DFT results

Within PET-OMAD-S+D3(BJ) (machine-learned potential), F4Xe (space group I4/m) (pressurized to 2 GPa) is found to have a wavenumber of the lowest-lying optical phonon at the Brillouin zone centre (negative if imaginary) of 157.5 cm^-1.
Within SevenNet-l3i5 (machine-learned potential), Sr2MoCdO6 (space group Fm-3m) is found to have a wavenumber of the lowest-lying optical phonon at the Brillouin zone centre (negative if imaginary) of -186.8 cm^-1.
CoRhTiZn (space group F-43m) was studied in PBEsol, where its wavenumber of the lowest-lying optical phonon at the Brillouin zone centre (negative if imaginary) equals 216.4 cm^-1.
FeLa2OsSi4 (space group Amm2) was studied in PET-OMat-S (machine-learned potential), where its wavenumber of the lowest-lying optical phonon at the Brillouin zone centre (negative if imaginary) equals 100.5 cm^-1.
Within AM05, Ag6Si (space group P4/mmm) is found to have a wavenumber of the lowest-lying optical phonon at the Brillouin zone centre (negative if imaginary) of 82.82 cm^-1.
Within r2SCAN, Al3Co2Rh3 (space group P4/mmm) is found to have a wavenumber of the lowest-lying optical phonon at the Brillouin zone centre (negative if imaginary) of 102.4 cm^-1.
AgInSe3Zn (space group Cm) was studied in r2SCAN, where its wavenumber of the lowest-lying optical phonon at the Brillouin zone centre (negative if imaginary) equals 26.47 cm^-1.
Within PET-MAD-S 1.6 (machine-learned potential), AlRuTa (space group Amm2) is found to have a wavenumber of the lowest-lying optical phonon at the Brillouin zone centre (negative if imaginary) of 10.75 cm^-1.
Within r2SCAN+rVV10, Fe2Ni3Pd3 (space group Pmmm) is found to have a wavenumber of the lowest-lying optical phonon at the Brillouin zone centre (negative if imaginary) of 122.2 cm^-1.
IrNiRaSe6 (space group P-6m2) was studied in PET-MAD-S 1.6 (machine-learned potential) (remark: doubtful: it relaxed to a cell whose proportions differ from the given one's by over 8%), where its wavenumber of the lowest-lying optical phonon at the Brillouin zone centre (negative if imaginary) equals -37.30 cm^-1.
Within PET-OMat-S (machine-learned potential), Co10RhRu5 (space group C222) is found to have a wavenumber of the lowest-lying optical phonon at the Brillouin zone centre (negative if imaginary) of 104.0 cm^-1.
AlC4W2Zr (space group C2/m) was studied in SevenNet-0 (machine-learned potential), where its wavenumber of the lowest-lying optical phonon at the Brillouin zone centre (negative if imaginary) equals -114.0 cm^-1.